{"formula": "gaseous SiFBr3⁻", "case": "doublet, anion of: tribromofluorosilane", "xc": "ωB97X-D3(BJ)", "Hirshfeld charge q(Si) [e]": 0.17, "Hirshfeld charge q(F) [e]": -0.24, "lowest net atomic charge on Br from Hirshfeld population analysis [e]": -0.35, "maximum Hirshfeld atomic charge q_max(Br) [e]": -0.24, "Hirshfeld spin population on the Si atom": 0.46, "Hirshfeld spin population on the F atom": 0.01}
{"formula": "gaseous Si(NH2)(NMe2)⁺", "case": "doublet, cation of: amido(dimethylamido)silicon", "xc": "ωB97X-D3(BJ)", "Hirshfeld charge q(Si) [e]": 0.66, "amido ligand charge (Hirshfeld) [e]": 0.10, "Hirshfeld group charge q(NMe₂) [e]": 0.24, "Hirshfeld spin population on the Si atom": 0.75, "Hirshfeld spin population of the amido group": 0.11, "spin population (Hirshfeld) on N(CH3)2": 0.14}
{"formula": "gaseous SiH2F2⁻", "case": "doublet, anion of: difluorosilane", "xc": "ωB97X-D3(BJ)", "remark": "the ion is at best metastable", "Hirshfeld charge q(Si) [e]": -0.02, "Hirshfeld charge on each H atom [e]": -0.15, "Hirshfeld charge on each F atom [e]": -0.34, "Hirshfeld spin population on the Si atom": 0.73, "Hirshfeld spin population on each H atom": 0.03, "Hirshfeld spin population on each F atom": 0.10}
{"formula": "gaseous SiH2Br2", "case": "name: dibromosilane", "xc": "ωB97X-D3(BJ)", "Hirshfeld charge q(Si) [e]": 0.30, "Hirshfeld charge on each H atom [e]": -0.06, "Hirshfeld charge on each Br atom [e]": -0.09}
{"formula": "gaseous SiH3I⁻", "case": "doublet, anion of: iodosilane", "xc": "ωB97X-D3(BJ)", "Hirshfeld charge q(Si) [e]": -0.04, "lowest net atomic charge on H from Hirshfeld population analysis [e]": -0.14, "maximum Hirshfeld atomic charge q_max(H) [e]": -0.12, "Hirshfeld charge q(I) [e]": -0.58, "Hirshfeld spin population on the Si atom": 0.60, "least positive Hirshfeld spin population of any hydrogen atom": 0.02}
{"formula": "gaseous SiF3(OiPr)⁺", "case": "doublet, cation of: trifluoro(isopropoxy)silane", "xc": "ωB97X-D3(BJ)", "Hirshfeld charge q(Si) [e]": 0.73, "lowest net atomic charge on F from Hirshfeld population analysis [e]": -0.15, "maximum Hirshfeld atomic charge q_max(F) [e]": -0.13, "Hirshfeld partial charge of the isopropoxo ligand [e]": 0.69, "Hirshfeld spin population on the Si atom": 0.02, "least positive Hirshfeld spin population of any fluorine atom": 0.00}
{"formula": "gaseous Si(OMe)4", "case": "name: tetramethoxysilane", "xc": "ωB97X-D3(BJ)", "Hirshfeld charge q(Si) [e]": 0.55, "Hirshfeld charge on each methoxy ligand [e]": -0.14}
{"formula": "gaseous SiH(NMe2)2⁻", "case": "singlet, anion of: bis(dimethylamido)hydridosilicon", "xc": "ωB97X-D3(BJ)", "Hirshfeld charge q(Si) [e]": -0.11, "Hirshfeld charge on the terminal H atom bonded to the central Si [e]": -0.15, "Hirshfeld fragment charge of each dimethylamide ligand [e]": -0.38}
{"formula": "gaseous SiMe2(NEtMe)", "case": "name: (ethylmethylamido)dimethylsilicon", "xc": "ωB97X-D3(BJ)", "Hirshfeld charge q(Si) [e]": 0.26, "net charge on each methyl ligand from Hirshfeld population analysis [e]": -0.09, "Hirshfeld charge of the ethylmethylamido group [e]": -0.07, "Hirshfeld spin population on the Si atom": 0.67, "Hirshfeld spin on each CH₃ ligand": 0.09, "Hirshfeld fragment spin of the N-ethyl-N-methylamido moiety": 0.15}
{"formula": "gaseous Si(GeH3)Cl3", "case": "name: trichloro(germyl)silane", "xc": "ωB97X-D3(BJ)", "Hirshfeld charge q(Si) [e]": 0.26, "Hirshfeld charge on the germyl ligand [e]": 0.05, "Hirshfeld charge on each Cl atom [e]": -0.10}
{"formula": "gaseous SiCl(OEt)⁺", "case": "doublet, cation of: chloro(ethoxo)silicon", "xc": "ωB97X-D3(BJ)", "Hirshfeld charge q(Si) [e]": 0.73, "Hirshfeld charge q(Cl) [e]": 0.11, "stockholder (Hirshfeld) charge on the EtO ligand [e]": 0.16, "Hirshfeld spin population on the Si atom": 0.68, "Hirshfeld spin population on the Cl atom": 0.16, "integrated Hirshfeld spin density on the ethoxo ligand": 0.16}
{"formula": "gaseous SiF3(SMe)⁺", "case": "doublet, cation of: trifluoro(methanethiolato)silane", "xc": "ωB97X-D3(BJ)", "Hirshfeld charge q(Si) [e]": 0.70, "Hirshfeld charge on each F atom [e]": -0.12, "Hirshfeld charge on the methanethiolato ligand [e]": 0.68, "Hirshfeld spin population on the Si atom": 0.04, "Hirshfeld spin population on each F atom": 0.00, "Hirshfeld spin population on the methanethiolato ligand": 0.94}
{"formula": "gaseous SiH2(PH3)", "case": "name: dihydrido(phosphine)silicon", "xc": "ωB97X-D3(BJ)", "Hirshfeld charge q(Si) [e]": -0.09, "Hirshfeld charge per terminal H on the central Si atom [e]": -0.10, "phosphine Hirshfeld charge [e]": 0.29}
{"formula": "gaseous Si(CH2Ph)(OMe)3⁺", "case": "doublet, cation of: (benzyl)trimethoxysilane", "xc": "ωB97X-D3(BJ)", "Hirshfeld charge q(Si) [e]": 0.55, "Hirshfeld charge on the benzyl ligand [e]": 0.68, "Hirshfeld charge on each methoxy ligand [e]": -0.07, "Hirshfeld spin population on the Si atom": 0.06, "Hirshfeld spin population on the benzyl ligand": 0.89, "Hirshfeld spin population of each OMe group": 0.02}
{"formula": "gaseous SiH2(NH2)2⁺", "case": "doublet, cation of: diaminosilane", "xc": "ωB97X-D3(BJ)", "Hirshfeld charge q(Si) [e]": 0.56, "Hirshfeld charge per terminal H on the central Si atom [e]": -0.02, "net charge of each amido ligand from Hirshfeld population analysis [e]": 0.24, "Hirshfeld spin population on the Si atom": 0.02, "Hirshfeld spin density on each terminal H of the central Si atom": 0, "ρ_spin(Hirshfeld) per NH₂ ligand": 0.49}
{"formula": "gaseous SiH2BrI⁻", "case": "doublet, anion of: bromoiodosilane", "xc": "ωB97X-D3(BJ)", "Hirshfeld charge q(Si) [e]": 0.03, "Hirshfeld charge on each H atom [e]": -0.11, "Hirshfeld charge q(Br) [e]": -0.38, "Hirshfeld charge q(I) [e]": -0.43, "Hirshfeld spin population on the Si atom": 0.56, "Hirshfeld spin population on each H atom": 0.03}
{"formula": "gaseous SiF3(OiPr)⁻", "case": "doublet, anion of: trifluoro(isopropoxy)silane", "xc": "ωB97X-D3(BJ)", "remark": "the ion is at best metastable", "Hirshfeld charge q(Si) [e]": 0.21, "lowest net atomic charge on F from Hirshfeld population analysis [e]": -0.31, "maximum Hirshfeld atomic charge q_max(F) [e]": -0.28, "Hirshfeld partial charge of the isopropoxo ligand [e]": -0.33, "Hirshfeld spin population on the Si atom": 0.70, "least positive Hirshfeld spin population of any fluorine atom": 0.03}
{"formula": "gaseous SiH2(NHtBu)", "case": "name: (tert-butylamido)dihydridosilicon", "xc": "ωB97X-D3(BJ)", "Hirshfeld charge q(Si) [e]": 0.20, "Hirshfeld charge per terminal H on the central Si atom [e]": -0.08, "Hirshfeld charge on the tert-butylamido ligand [e]": -0.03, "Hirshfeld spin population on the Si atom": 0.70, "Hirshfeld spin density on each terminal H of the central Si atom": 0.05, "Hirshfeld spin population on the tert-butylamido ligand": 0.18}
{"formula": "gaseous Si(OEt)2⁻", "case": "doublet, anion of: diethoxosilicon", "xc": "ωB97X-D3(BJ)", "remark": "more diffuse functions might bind the anion more; the ion is at best metastable", "Hirshfeld charge q(Si) [e]": -0.28, "Hirshfeld charge on each ethoxo ligand [e]": -0.36, "Hirshfeld spin population on the Si atom": 0.78, "lowest Hirshfeld spin population on one ethoxo ligand": 0.10, "highest Hirshfeld spin population on one ethoxo ligand": 0.12}
{"formula": "gaseous SiH3Br", "case": "name: bromosilane", "xc": "ωB97X-D3(BJ)", "Hirshfeld charge q(Si) [e]": 0.30, "Hirshfeld charge on each H atom [e]": -0.06, "Hirshfeld charge q(Br) [e]": -0.12}
{"formula": "gaseous SiCl2(py)⁺", "case": "doublet, cation of: dichloro(pyridine)silicon", "xc": "ωB97X-D3(BJ)", "Hirshfeld charge q(Si) [e]": 0.41, "Hirshfeld charge on each Cl atom [e]": -0.01, "Hirshfeld charge on the pyridine ligand [e]": 0.60, "Hirshfeld spin population on the Si atom": 0.68, "Hirshfeld spin population on each Cl atom": 0.11, "Hirshfeld spin population on the pyridine ligand": 0.09}
{"formula": "gaseous SiH2(NH2)⁺", "case": "singlet, cation of: amidodihydridosilicon", "xc": "ωB97X-D3(BJ)", "Hirshfeld charge q(Si) [e]": 0.79, "Hirshfeld charge per terminal H on the central Si atom [e]": 0.02, "amido ligand charge (Hirshfeld) [e]": 0.17}
{"formula": "gaseous SiF3(Me-amd)⁺", "case": "doublet, cation of: (N,N'-dimethylacetamidinato)trifluorosilane", "xc": "ωB97X-D3(BJ)", "Hirshfeld charge q(Si) [e]": 0.62, "lowest net atomic charge on F from Hirshfeld population analysis [e]": -0.18, "maximum Hirshfeld atomic charge q_max(F) [e]": -0.17, "Hirshfeld charge on the N,N'-dimethylacetamidinato ligand [e]": 0.91, "Hirshfeld spin population on the Si atom": 0.02, "Hirshfeld spin population on each F atom": 0.00}
{"formula": "gaseous SiPh(OMe)2", "case": "name: dimethoxo(phenyl)silicon", "xc": "ωB97X-D3(BJ)", "Hirshfeld charge q(Si) [e]": 0.36, "Hirshfeld charge on the phenyl ligand [e]": -0.08, "Hirshfeld charge on each methoxy ligand [e]": -0.14, "Hirshfeld spin population on the Si atom": 0.68, "Hirshfeld spin population on the phenyl ligand": 0.11, "Hirshfeld spin population of each OMe group": 0.1}